compound	symmetry	system	theory	remark	result
an extra Tl atom in organosilicate glass (SiCOH) with two methyl groups to three Si	-	mean over cells' lowest sites	DD-PBE0 on r²SCAN geometries	not checked against measurements; the glass is a bond-switching model	trap level E_t − E_v (+1/0) 7.04 eV
adsorbed copper cluster of 5 atoms on the clean Ta-terminated θ-TaN(0001) surface	-	lowest heaped or upright form	GGA-PBEsol	-	shortest Cu-Cu distance in the cluster 2.36 angstrom; min. distance to a surface tantalum atom 2.50 angstrom; cluster charge by Bader (QTAIM) partitioning -1.48 e; Σm_Hirshfeld over the cluster atoms (spin only) 0.0 Bohr magnetons; metal–support adhesion energy of the whole cluster, with the free cluster held in its adsorbed shape (positive if bound) 11.58 eV
amorphous Si2N2O	-	one H2 molecule, at one cell's lowest site, centred 2.44 Å from the nearest atom of the undisturbed glass, closest contact H to O 2.21 Å	r²SCAN on r²SCAN+rVV10 geometries	not checked against measurements; a learned potential made the glass	incorporation energy E_inc (free-gas reference, negative means bound) 0.12 eV
wurtzite AlN alloyed with Ca and Hf at 8.33% and 8.33% of the cation sites, respectively	-	stress-free, one quasi-random Al40Ca4Hf4N48 cell, uniform polarization reversal through the layered hexagonal structure	LDA	the same calculation in r2SCAN+rVV10 missed its lab check; real films switch at far lower fields	intrinsic coercive field from max. dE/dP along the path, forward switching 20.0 MV/cm; intrinsic E_c from the steepest slope of the path (backward) 18.0 MV/cm
CCHCHCHC adsorbed on Ru(10-15)	-	-	rev-vdW-DF2	-	Bader charge on the adsorbate (net) -1.16 e; ΔWF on adsorption, 1.35 nm² per adsorbate -0.33 eV; highest harmonic vibrational frequency of the adsorbate 3059 cm⁻¹
gas-phase reaction W(OEt)6 + H2O → W(OH)(OEt)5 + EtOH	-	-	PBE0-D3(BJ)	-	imaginary frequency of the transition state (absolute value) 657 cm⁻¹; O···H separation in the TS structure for the bond undergoing scission 1.161 angstrom; W···O separation in the TS structure for the bond undergoing scission 2.194 angstrom; O-H distance of the forming bond at the TS 1.209 angstrom; W-O distance of the forming bond at the TS 2.238 angstrom
c-[CCHCHCHCH] adsorbed on RuAl(100) with Al termination	-	-	RPBE//rev-vdW-DF2	the same calculation in rev-vdW-DF2 missed its lab check	energy of formation from CH4(g) and H2(g) 6.59 eV
4H-SiC	P6_3mc	point defect As_Si, 4H polytype, quasi-cubic (k) Si site, charge +1, no free-carrier scattering, 1e20 defects/cm³, averaged over directions	r²SCAN + T-matrix and Boltzmann transport	this method missed its lab check on dopants that give free carriers; the defect's scattering is probably a little low	lattice thermal conductivity κ_L at 300 K including only the force-constant perturbation of the defect 417 W/(m K)
Σ3 (112)[1-10] symmetric tilt grain boundary in bcc Mo	-	pulled along its normal at 0 K with the lateral lattice held, 20-site bicrystal 2.7 Å across at its narrowest with boundaries 13 Å apart, 450 eV cutoff	GGA-PBEsol	not checked against measurements; usually a few % past an instability	ideal tensile strength σ_max (peak normal stress) 42.7 GPa
reconstructed clean β-Ga2O3(010) surface after replacement of 5.1 O atoms per nm² with 2 Br each	-	removal of one surface atom as GaBr3(g), 1.37 nm² cell	RPBE//r²SCAN+rVV10	not checked against measurements; a rebuilt layer, which a real surface needn't reach; an upper bound	removal energy at the easiest site found, with any ligands taken from the surface -0.54 eV
amorphous Al2O3 with 7.2 F per nm²	-	N atom (bonded to 2 C and Si, and to Al of the surface) of intact adsorbed SiH3(NiPr2), coverage 0.90 per nm²	r²SCAN ΔSCF on r²SCAN+rVV10 geometries	not checked against measurements; one small patch, and a learned potential made the glass; the surface is metastable, as it has a lower form; a bond of the surface opens	shift in N 1s binding energy from that of N bonded to 2 C and Si in SiH3(NiPr2) vapor 2.32 eV; initial-state part of the N 1s shift (relative to N bonded to 2 C and Si in gaseous SiH3(NiPr2)) 3.42 eV; final-state (screening) part of the N 1s shift (relative to N bonded to 2 C and Si in gaseous SiH3(NiPr2)) -1.10 eV
bare Cu(111) vs. a-TiO2 (4.1 OH/nm²)	-	initial uptake of (cyclopentadienyl)trimethoxohafnium with no inhibitor, precursor at 10 Pa	transition-state theory on optB88-vdW//r²SCAN+rVV10 (no better than guessing on published processes)	r2SCAN+rVV10 missed its lab check on sticking probabilities; first steps on ideal surfaces, not a film's selectivity; one patch of a glass that a learned potential made; the limits are for a further step that takes 1 s or no time; this approach missed its lab check on selectivity; uptake on TiO2 may be too high	lower estimate of log10 of the relative uptake rate, Cu(111) vs. TiO2, at T = 150 °C -6.0; lower estimate of log10 of the relative uptake rate, Cu(111) vs. TiO2, at T = 250 °C -8.6; lower estimate of log10 of the relative uptake rate, Cu(111) vs. TiO2, at T = 350 °C -10.5; upper limit of log10(R_Cu(111)/R_TiO2) for uptake at 150 °C -4.4; upper limit of log10(R_Cu(111)/R_TiO2) for uptake at 250 °C -5.1; upper limit of log10(R_Cu(111)/R_TiO2) for uptake at 350 °C -5.5
gaseous TaO2F⁻	-	doublet, anion of: fluorodioxotantalum	ωB97X-D3(BJ)	-	vibrational wavenumber in the harmonic approximation (mode 1 out of 6, lowest first) 135 cm⁻¹; vibrational wavenumber in the harmonic approximation (mode 2 out of 6, lowest first) 203 cm⁻¹; vibrational wavenumber in the harmonic approximation (mode 3 out of 6, lowest first) 294 cm⁻¹; vibrational wavenumber in the harmonic approximation (mode 4 out of 6, lowest first) 574 cm⁻¹; vibrational wavenumber in the harmonic approximation (mode 5 out of 6, lowest first) 882 cm⁻¹; vibrational wavenumber in the harmonic approximation (mode 6 out of 6, lowest first) 950 cm⁻¹
Cl on O's site in free-standing monolayer SnO	-	-	r²SCAN+rVV10	the same atoms are lower as another defect; an unsure charge correction; such values missed their lab check	trap level E_t − E_v (-1/-2) 3.43 eV; trap depth E_c − E_t (-1/-2) -0.02 eV; defect level ε(-1/-2) with respect to the vacuum level -2.42 eV
Pca2₁ Hf0.5Zr0.5O2 with Sc on 6.25% and W on 3.12% of the cation sites	-	stress-free, one quasi-random Zr15Hf14Sc2WO64 cell	LDA	not checked against measurements	lattice constant a 5.192 angstrom; lattice parameter b 4.986 angstrom; c-axis lattice parameter 5.008 angstrom
In_ad on free-standing ML 2H-MoS2	-	-	r²SCAN+rVV10	depends on the cell's size; a carrier spreads over the cell; not checked against measurements	uncharged defect formation energy with solid indium as the reservoir 1.15 eV